Relaxed structures from a DFT study of interstitial C at the threading edge (a-type) dislocation in AlN (P63mc)

They can include metastable forms and reference structures, such as a clean host or a free molecule. Learned potentials proposed many of the starting structures, and made any amorphous part.

The defect in the perfect supercell (Al336CN336, charge +2), relaxed in r2SCAN:
673
Lattice="17.088 -18.8346 0 20.1949 18.8346 0 0 0 9.9566" pbc="T T T"
C 17.087 -17.041 1.177
N 21.748 -14.35 1.887
N 15.538 -14.345 1.897
N 18.637 -14.345 1.897
N 10.869 -11.659 1.881
N 17.087 -11.658 1.888
N 23.306 -11.658 1.88
N 13.966 -11.65 1.881
N 20.209 -11.65 1.881
N 9.317 -8.969 1.878
N 12.422 -8.965 1.879
N 15.532 -8.968 1.881
N 18.642 -8.968 1.881
N 21.753 -8.964 1.878
N 24.857 -8.968 1.877
N 7.765 -6.279 1.878
N 10.871 -6.277 1.877
N 13.979 -6.277 1.877
N 17.087 -6.278 1.877
N 20.195 -6.278 1.877
N 23.303 -6.277 1.876
N 26.409 -6.278 1.876
N 29.515 -6.28 1.877
N 6.212 -3.59 1.881
N 9.319 -3.587 1.878
N 12.427 -3.587 1.877
N 15.534 -3.588 1.876
N 18.641 -3.588 1.875
N 21.748 -3.587 1.875
N 24.855 -3.587 1.876
N 27.962 -3.588 1.878
N 31.068 -3.59 1.881
N 1.559 -0.897 1.898
N 4.661 -0.898 1.888
N 7.768 -0.896 1.881
N 10.875 -0.897 1.877
N 13.981 -0.897 1.875
N 17.087 -0.898 1.874
N 20.194 -0.897 1.874
N 23.3 -0.897 1.875
N 26.407 -0.897 1.877
N 29.513 -0.897 1.881
N 32.62 -0.899 1.888
N 35.722 -0.897 1.898
N 3.109 1.788 1.897
N 6.229 1.801 1.881
N 9.326 1.795 1.878
N 12.43 1.794 1.876
N 15.535 1.793 1.874
N 18.641 1.793 1.874
N 21.746 1.793 1.874
N 24.852 1.793 1.876
N 27.955 1.795 1.878
N 31.052 1.8 1.881
N 34.172 1.787 1.898
N 7.77 4.487 1.88
N 10.876 4.485 1.877
N 13.982 4.484 1.875
N 17.088 4.483 1.874
N 20.194 4.483 1.874
N 23.3 4.483 1.875
N 26.405 4.484 1.877
N 29.511 4.487 1.881
N 32.621 4.484 1.888
N 9.323 7.176 1.877
N 12.428 7.174 1.876
N 15.534 7.173 1.875
N 18.64 7.172 1.875
N 21.747 7.173 1.876
N 24.853 7.173 1.877
N 27.958 7.175 1.878
N 10.875 9.865 1.876
N 13.98 9.862 1.876
N 17.087 9.862 1.877
N 20.194 9.861 1.877
N 23.3 9.862 1.877
N 26.407 9.863 1.878
N 15.532 12.549 1.879
N 24.855 12.549 1.879
N 18.641 12.551 1.881
N 21.746 12.551 1.881
N 17.086 15.229 1.882
N 20.194 15.246 1.888
N 23.302 15.229 1.882
N 17.087 -17.041 2.359
Al 13.96 -15.236 2.484
Al 20.215 -15.235 2.483
Al 12.412 -12.546 2.474
Al 15.51 -12.505 2.47
Al 18.665 -12.504 2.47
Al 21.764 -12.545 2.474
Al 10.868 -9.86 2.469
Al 23.308 -9.858 2.468
Al 26.412 -9.864 2.466
Al 13.972 -9.846 2.471
Al 17.088 -9.845 2.473
Al 20.204 -9.845 2.47
Al 9.32 -7.174 2.467
Al 12.425 -7.167 2.468
Al 15.533 -7.165 2.468
Al 18.643 -7.165 2.467
Al 21.751 -7.166 2.467
Al 24.856 -7.172 2.466
Al 27.96 -7.177 2.466
Al 4.671 -4.503 2.471
Al 7.773 -4.489 2.469
Al 10.876 -4.483 2.467
Al 13.982 -4.48 2.466
Al 17.088 -4.479 2.466
Al 20.195 -4.48 2.465
Al 23.301 -4.481 2.465
Al 26.404 -4.485 2.466
Al 29.507 -4.491 2.468
Al 3.139 -1.841 2.471
Al 6.23 -1.803 2.474
Al 9.329 -1.796 2.468
Al 12.432 -1.793 2.466
Al 15.536 -1.792 2.465
Al 18.641 -1.792 2.464
Al 21.746 -1.793 2.464
Al 24.85 -1.794 2.465
Al 27.952 -1.797 2.468
Al 31.05 -1.805 2.474
Al 34.141 -1.842 2.471
Al 4.717 0.891 2.47
Al 7.789 0.895 2.471
Al 10.884 0.897 2.467
Al 13.985 0.897 2.465
Al 17.089 0.897 2.464
Al 20.193 0.896 2.464
Al 23.296 0.896 2.465
Al 26.397 0.895 2.467
Al 29.492 0.894 2.471
Al 32.564 0.89 2.471
Al 6.231 3.595 2.474
Al 9.331 3.589 2.468
Al 12.433 3.587 2.465
Al 15.536 3.586 2.464
Al 18.64 3.585 2.464
Al 21.745 3.585 2.464
Al 24.848 3.586 2.466
Al 27.95 3.588 2.468
Al 31.05 3.594 2.475
Al 7.777 6.284 2.469
Al 10.879 6.278 2.466
Al 13.983 6.276 2.465
Al 17.087 6.274 2.465
Al 20.193 6.274 2.465
Al 23.298 6.274 2.465
Al 26.402 6.277 2.467
Al 29.505 6.282 2.47
Al 12.427 8.966 2.466
Al 15.533 8.963 2.466
Al 18.639 8.961 2.466
Al 21.747 8.961 2.466
Al 24.853 8.964 2.467
Al 27.958 8.968 2.468
Al 17.084 11.648 2.468
Al 20.193 11.646 2.47
Al 23.303 11.649 2.469
Al 13.975 11.65 2.467
Al 26.411 11.652 2.468
Al 15.521 14.331 2.471
Al 18.638 14.33 2.475
Al 21.749 14.33 2.475
Al 20.194 17.016 2.484
Al 17.088 -14.956 2.65
Al 1.805 0.751 2.65
Al 35.476 0.75 2.65
N 13.974 -15.244 4.378
N 20.201 -15.244 4.377
N 12.425 -12.554 4.374
N 21.749 -12.553 4.373
N 15.531 -12.549 4.368
N 18.643 -12.549 4.368
N 10.873 -9.864 4.368
N 13.979 -9.86 4.37
N 17.087 -9.863 4.372
N 20.196 -9.86 4.369
N 23.302 -9.864 4.367
N 26.408 -9.866 4.366
N 9.321 -7.175 4.367
N 12.427 -7.172 4.367
N 15.534 -7.173 4.367
N 18.641 -7.173 4.367
N 21.748 -7.172 4.366
N 24.854 -7.174 4.365
N 27.96 -7.176 4.366
N 4.664 -4.489 4.37
N 7.768 -4.486 4.368
N 10.874 -4.484 4.366
N 13.981 -4.483 4.365
N 17.087 -4.484 4.365
N 20.194 -4.483 4.364
N 23.301 -4.484 4.365
N 26.407 -4.485 4.365
N 29.513 -4.486 4.367
N 3.111 -1.801 4.368
N 6.216 -1.796 4.373
N 9.322 -1.795 4.367
N 12.428 -1.794 4.365
N 15.534 -1.794 4.364
N 18.641 -1.794 4.364
N 21.747 -1.794 4.364
N 24.853 -1.794 4.365
N 27.959 -1.795 4.367
N 31.065 -1.796 4.373
N 34.17 -1.801 4.368
N 4.668 0.895 4.368
N 7.773 0.895 4.369
N 10.877 0.896 4.366
N 13.982 0.896 4.364
N 17.088 0.896 4.363
N 20.193 0.896 4.363
N 23.299 0.896 4.364
N 26.404 0.895 4.366
N 29.509 0.895 4.369
N 32.614 0.895 4.368
N 6.217 3.587 4.373
N 9.322 3.587 4.367
N 12.428 3.586 4.365
N 15.534 3.586 4.364
N 18.64 3.586 4.363
N 21.747 3.586 4.364
N 24.853 3.586 4.365
N 27.959 3.586 4.368
N 31.065 3.587 4.374
N 7.768 6.279 4.369
N 10.874 6.277 4.366
N 13.98 6.277 4.364
N 17.087 6.277 4.364
N 20.194 6.277 4.364
N 23.301 6.277 4.365
N 26.407 6.277 4.366
N 29.514 6.278 4.369
N 12.426 8.967 4.365
N 15.533 8.967 4.365
N 18.64 8.967 4.366
N 21.748 8.967 4.366
N 24.855 8.967 4.366
N 27.962 8.968 4.367
N 13.978 11.656 4.366
N 17.086 11.656 4.368
N 20.194 11.657 4.369
N 23.302 11.657 4.368
N 26.41 11.657 4.367
N 15.529 14.345 4.37
N 18.638 14.346 4.374
N 21.749 14.346 4.374
N 20.194 17.033 4.378
N 17.087 -15.225 4.48
N 1.572 0.885 4.481
N 35.709 0.885 4.481
Al 17.087 -17.041 5.038
Al 15.481 -14.31 4.995
Al 18.694 -14.31 4.995
Al 21.773 -14.336 4.967
Al 10.862 -11.652 4.961
Al 23.313 -11.65 4.96
Al 13.966 -11.64 4.964
Al 17.088 -11.642 4.966
Al 20.209 -11.639 4.963
Al 9.316 -8.967 4.957
Al 12.421 -8.959 4.958
Al 15.532 -8.957 4.96
Al 18.644 -8.957 4.96
Al 21.755 -8.958 4.958
Al 24.859 -8.965 4.956
Al 7.768 -6.281 4.957
Al 10.873 -6.275 4.957
Al 13.98 -6.272 4.956
Al 17.088 -6.271 4.956
Al 20.196 -6.271 4.956
Al 23.303 -6.273 4.955
Al 26.408 -6.278 4.955
Al 29.512 -6.283 4.956
Al 6.221 -3.595 4.96
Al 9.325 -3.589 4.957
Al 12.43 -3.586 4.955
Al 15.535 -3.584 4.954
Al 18.641 -3.584 4.954
Al 21.747 -3.585 4.954
Al 24.852 -3.587 4.955
Al 27.956 -3.591 4.957
Al 31.059 -3.597 4.96
Al 1.561 -0.963 4.996
Al 35.72 -0.963 4.996
Al 4.675 -0.906 4.966
Al 7.778 -0.9 4.96
Al 10.88 -0.897 4.956
Al 13.984 -0.896 4.954
Al 17.089 -0.896 4.953
Al 20.193 -0.896 4.953
Al 23.298 -0.897 4.954
Al 26.401 -0.898 4.956
Al 29.503 -0.901 4.96
Al 32.606 -0.907 4.966
Al 3.167 1.819 4.995
Al 6.238 1.796 4.964
Al 9.334 1.795 4.958
Al 12.434 1.794 4.955
Al 15.537 1.793 4.953
Al 18.641 1.793 4.953
Al 21.745 1.793 4.953
Al 24.847 1.793 4.955
Al 27.948 1.794 4.958
Al 31.043 1.795 4.964
Al 34.114 1.818 4.996
Al 7.781 4.489 4.96
Al 10.881 4.485 4.956
Al 13.984 4.483 4.954
Al 17.088 4.482 4.953
Al 20.193 4.481 4.953
Al 23.297 4.482 4.954
Al 26.4 4.484 4.956
Al 29.5 4.488 4.96
Al 32.597 4.498 4.968
Al 9.327 7.178 4.957
Al 12.43 7.173 4.955
Al 15.535 7.171 4.954
Al 18.64 7.169 4.954
Al 21.746 7.17 4.955
Al 24.851 7.172 4.956
Al 27.954 7.176 4.957
Al 10.875 9.865 4.955
Al 13.979 9.859 4.955
Al 17.086 9.857 4.956
Al 20.193 9.856 4.957
Al 23.3 9.857 4.957
Al 26.407 9.861 4.957
Al 15.528 12.543 4.958
Al 18.638 12.54 4.96
Al 21.749 12.54 4.96
Al 24.858 12.544 4.959
Al 17.076 15.223 4.964
Al 20.194 15.217 4.968
Al 23.311 15.224 4.964
N 15.498 -14.323 6.868
N 18.676 -14.322 6.868
N 21.756 -14.345 6.867
N 10.869 -11.657 6.859
N 17.087 -11.66 6.867
N 23.306 -11.657 6.859
N 13.973 -11.65 6.863
N 20.202 -11.65 6.862
N 9.318 -8.968 6.857
N 12.423 -8.965 6.857
N 15.533 -8.967 6.859
N 18.642 -8.967 6.859
N 21.752 -8.965 6.857
N 24.857 -8.968 6.855
N 7.766 -6.279 6.857
N 10.872 -6.277 6.856
N 13.98 -6.277 6.856
N 17.087 -6.278 6.856
N 20.195 -6.277 6.855
N 23.303 -6.277 6.854
N 26.409 -6.278 6.855
N 29.515 -6.28 6.856
N 6.213 -3.589 6.86
N 9.32 -3.588 6.857
N 12.427 -3.587 6.855
N 15.534 -3.587 6.854
N 18.641 -3.587 6.853
N 21.748 -3.587 6.853
N 24.855 -3.587 6.854
N 27.961 -3.588 6.856
N 31.067 -3.59 6.859
N 1.559 -0.942 6.868
N 4.659 -0.897 6.867
N 7.768 -0.897 6.859
N 10.875 -0.897 6.855
N 13.981 -0.897 6.854
N 17.087 -0.897 6.853
N 20.194 -0.897 6.853
N 23.3 -0.897 6.853
N 26.407 -0.897 6.855
N 29.513 -0.898 6.859
N 32.622 -0.897 6.867
N 35.722 -0.942 6.869
N 3.148 1.81 6.868
N 6.225 1.795 6.862
N 9.326 1.795 6.857
N 12.43 1.794 6.854
N 15.535 1.793 6.853
N 18.641 1.793 6.852
N 21.746 1.793 6.853
N 24.852 1.793 6.854
N 27.955 1.794 6.857
N 31.056 1.795 6.863
N 34.133 1.81 6.869
N 7.772 4.486 6.859
N 10.876 4.484 6.855
N 13.982 4.484 6.853
N 17.088 4.483 6.853
N 20.194 4.483 6.853
N 23.299 4.483 6.854
N 26.405 4.484 6.856
N 29.51 4.486 6.859
N 32.613 4.489 6.867
N 9.323 7.176 6.856
N 12.428 7.174 6.854
N 15.534 7.173 6.854
N 18.64 7.173 6.854
N 21.747 7.173 6.854
N 24.853 7.173 6.855
N 27.959 7.175 6.857
N 10.875 9.865 6.855
N 13.98 9.863 6.854
N 17.087 9.862 6.855
N 20.194 9.862 6.856
N 23.3 9.862 6.856
N 26.407 9.863 6.856
N 15.532 12.55 6.857
N 18.64 12.55 6.859
N 21.748 12.55 6.859
N 24.855 12.55 6.858
N 17.083 15.235 6.863
N 20.194 15.236 6.867
N 23.305 15.235 6.863
N 17.087 -17.041 7.003
Al 17.087 -15.127 7.376
Al 10.868 -9.859 7.448
Al 23.308 -9.858 7.447
Al 26.412 -9.864 7.445
Al 13.973 -9.848 7.449
Al 17.088 -9.848 7.45
Al 20.202 -9.847 7.449
Al 9.32 -7.174 7.446
Al 12.425 -7.167 7.446
Al 15.534 -7.165 7.446
Al 18.642 -7.165 7.446
Al 21.751 -7.166 7.445
Al 24.856 -7.172 7.444
Al 27.96 -7.177 7.445
Al 4.671 -4.5 7.45
Al 7.773 -4.489 7.447
Al 10.877 -4.483 7.445
Al 13.982 -4.48 7.444
Al 17.088 -4.479 7.444
Al 20.195 -4.48 7.443
Al 23.3 -4.481 7.444
Al 26.404 -4.485 7.444
Al 29.507 -4.491 7.447
Al 9.329 -1.796 7.447
Al 12.432 -1.793 7.444
Al 15.536 -1.792 7.443
Al 18.641 -1.792 7.442
Al 21.746 -1.793 7.443
Al 24.85 -1.794 7.444
Al 27.952 -1.798 7.446
Al 1.657 0.836 7.376
Al 35.625 0.836 7.376
Al 7.787 0.895 7.449
Al 10.884 0.896 7.445
Al 13.985 0.897 7.443
Al 17.089 0.897 7.442
Al 20.193 0.896 7.442
Al 23.296 0.896 7.443
Al 26.398 0.895 7.445
Al 29.494 0.893 7.449
Al 9.331 3.589 7.447
Al 12.433 3.587 7.444
Al 15.536 3.586 7.442
Al 18.64 3.585 7.442
Al 21.745 3.585 7.443
Al 24.848 3.586 7.444
Al 27.95 3.588 7.447
Al 7.776 6.283 7.447
Al 10.879 6.278 7.445
Al 13.982 6.276 7.443
Al 17.087 6.274 7.443
Al 20.193 6.274 7.443
Al 23.298 6.274 7.444
Al 26.402 6.277 7.445
Al 29.506 6.281 7.448
Al 12.427 8.966 7.444
Al 15.533 8.963 7.444
Al 18.639 8.961 7.445
Al 21.747 8.961 7.445
Al 24.853 8.964 7.445
Al 27.959 8.968 7.446
Al 17.083 11.648 7.447
Al 20.193 11.647 7.448
Al 23.303 11.649 7.447
Al 13.975 11.651 7.445
Al 26.411 11.653 7.446
Al 15.521 14.333 7.449
Al 13.953 -15.232 7.473
Al 20.222 -15.231 7.472
Al 12.414 -12.544 7.453
Al 15.519 -12.518 7.465
Al 18.656 -12.518 7.465
Al 21.761 -12.543 7.452
Al 3.132 -1.826 7.465
Al 6.228 -1.802 7.45
Al 31.053 -1.803 7.45
Al 34.149 -1.827 7.466
Al 4.701 0.891 7.465
Al 32.581 0.89 7.466
Al 6.232 3.593 7.452
Al 31.05 3.591 7.453
Al 18.635 14.33 7.453
Al 21.752 14.331 7.453
Al 20.194 17.008 7.473
Al 17.088 -17.041 9.208
N 17.087 -15.178 9.265
N 10.873 -9.865 9.347
N 13.978 -9.86 9.348
N 17.087 -9.861 9.35
N 20.196 -9.86 9.348
N 23.302 -9.865 9.346
N 26.408 -9.866 9.344
N 9.321 -7.175 9.345
N 12.426 -7.172 9.345
N 15.534 -7.173 9.346
N 18.641 -7.173 9.345
N 21.748 -7.172 9.344
N 24.854 -7.175 9.344
N 27.96 -7.176 9.344
N 4.664 -4.49 9.349
N 7.768 -4.486 9.347
N 10.874 -4.484 9.345
N 13.981 -4.483 9.344
N 17.087 -4.484 9.343
N 20.194 -4.483 9.343
N 23.301 -4.484 9.343
N 26.407 -4.485 9.344
N 29.513 -4.487 9.346
N 9.322 -1.795 9.346
N 12.428 -1.794 9.344
N 15.534 -1.794 9.342
N 18.641 -1.794 9.342
N 21.747 -1.794 9.342
N 24.853 -1.794 9.343
N 27.959 -1.795 9.346
N 1.613 0.862 9.266
N 7.773 0.896 9.348
N 10.877 0.896 9.344
N 13.982 0.896 9.342
N 17.088 0.896 9.341
N 20.193 0.896 9.341
N 23.299 0.896 9.342
N 26.404 0.896 9.344
N 29.508 0.895 9.348
N 35.67 0.862 9.267
N 9.322 3.587 9.346
N 12.428 3.587 9.343
N 15.534 3.586 9.342
N 18.64 3.586 9.341
N 21.747 3.586 9.342
N 24.853 3.586 9.344
N 27.96 3.587 9.347
N 7.768 6.279 9.347
N 10.874 6.277 9.344
N 13.98 6.277 9.343
N 17.087 6.277 9.342
N 20.194 6.277 9.342
N 23.301 6.277 9.343
N 26.407 6.277 9.345
N 29.514 6.278 9.347
N 12.426 8.967 9.343
N 15.533 8.967 9.344
N 18.64 8.967 9.344
N 21.747 8.967 9.344
N 24.855 8.967 9.345
N 27.962 8.968 9.345
N 13.978 11.656 9.345
N 17.086 11.657 9.347
N 20.194 11.656 9.347
N 23.302 11.657 9.347
N 26.41 11.657 9.346
N 15.529 14.344 9.348
N 13.985 -15.25 9.373
N 20.19 -15.25 9.372
N 12.425 -12.556 9.352
N 21.749 -12.556 9.351
N 15.529 -12.546 9.364
N 18.645 -12.546 9.364
N 3.113 -1.803 9.364
N 6.217 -1.796 9.35
N 31.064 -1.797 9.35
N 34.169 -1.803 9.364
N 4.671 0.895 9.364
N 32.611 0.895 9.364
N 6.214 3.588 9.352
N 31.067 3.588 9.352
N 18.641 14.348 9.352
N 21.747 14.348 9.352
N 20.194 17.045 9.373
Al 15.53 -14.332 9.932
Al 18.645 -14.332 9.932
Al 21.764 -14.341 9.944
Al 10.863 -11.653 9.938
Al 23.312 -11.652 9.937
Al 13.965 -11.642 9.939
Al 17.088 -11.64 9.942
Al 20.21 -11.641 9.939
Al 9.316 -8.967 9.935
Al 12.42 -8.959 9.936
Al 15.531 -8.957 9.937
Al 18.644 -8.957 9.937
Al 21.755 -8.958 9.935
Al 24.859 -8.965 9.934
Al 7.768 -6.281 9.935
Al 10.873 -6.275 9.935
Al 13.98 -6.272 9.934
Al 17.088 -6.271 9.934
Al 20.196 -6.271 9.934
Al 23.303 -6.274 9.933
Al 26.408 -6.278 9.933
Al 29.512 -6.284 9.934
Al 6.221 -3.596 9.937
Al 9.325 -3.589 9.935
Al 12.43 -3.585 9.933
Al 15.535 -3.584 9.933
Al 18.642 -3.584 9.932
Al 21.747 -3.585 9.932
Al 24.852 -3.587 9.933
Al 27.956 -3.591 9.935
Al 31.06 -3.597 9.937
Al 1.566 -0.91 9.933
Al 4.676 -0.907 9.942
Al 7.778 -0.899 9.937
Al 10.881 -0.897 9.934
Al 13.984 -0.896 9.932
Al 17.089 -0.896 9.931
Al 20.193 -0.896 9.931
Al 23.298 -0.897 9.932
Al 26.401 -0.898 9.934
Al 29.503 -0.901 9.937
Al 32.604 -0.908 9.942
Al 35.715 -0.911 9.933
Al 3.124 1.788 9.932
Al 6.237 1.798 9.939
Al 9.334 1.795 9.935
Al 12.434 1.794 9.933
Al 15.537 1.793 9.931
Al 18.641 1.793 9.931
Al 21.745 1.793 9.931
Al 24.847 1.793 9.933
Al 27.948 1.794 9.936
Al 31.044 1.797 9.939
Al 34.157 1.788 9.933
Al 7.779 4.49 9.937
Al 10.881 4.485 9.934
Al 13.984 4.483 9.932
Al 17.088 4.482 9.931
Al 20.193 4.481 9.932
Al 23.297 4.482 9.932
Al 26.4 4.484 9.934
Al 29.502 4.488 9.938
Al 32.606 4.493 9.945
Al 9.327 7.178 9.934
Al 12.43 7.173 9.933
Al 15.535 7.171 9.932
Al 18.64 7.169 9.932
Al 21.746 7.17 9.933
Al 24.851 7.172 9.934
Al 27.955 7.176 9.935
Al 10.875 9.865 9.933
Al 13.979 9.859 9.933
Al 17.086 9.857 9.934
Al 20.193 9.856 9.935
Al 23.3 9.858 9.935
Al 26.407 9.861 9.935
Al 15.529 12.543 9.936
Al 18.639 12.542 9.937
Al 21.748 12.542 9.938
Al 24.858 12.545 9.936
Al 17.079 15.223 9.939
Al 20.194 15.227 9.945
Al 23.308 15.224 9.939
